According to HSE06, CaZnSi (I4_1md, tetragonal) has a volume per atom of 22 Å3/atom. At the HSE06 level, Li5TaO5 (C2/m) shows a calculated E_gap of 5.4 eV. According to PBEsol, ZrSiNbN3 (P3m1, trigonal) has a minimum optical phonon frequency ω_min at the Γ point (imaginary modes negative) of 155.3 cm-1. According to PET-OMat-S (machine-learned potential), Li3VSe4 (P-43m, cubic) has a volume per atom of 30 Å3/atom. According to HSE06, In4BP2Sb3 (R3m) has an E_f of 0.0 eV per atom. At the LDA level, KNbO3 (P4mm, tetragonal) (under uniaxial strain of -4.5% in the [001] direction) shows a strain energy of 26.92 meV atom⁻¹ and a uniaxial stress (+ tensile, − compressive) of -18.64 GPa. According to r2SCAN, Zn4Se2STe (I-42m, tetragonal) has a volume per atom of 23 Å3/atom. At the SCAN level, zinc-blende MgSe shows a volume per atom of 26 Å3/atom.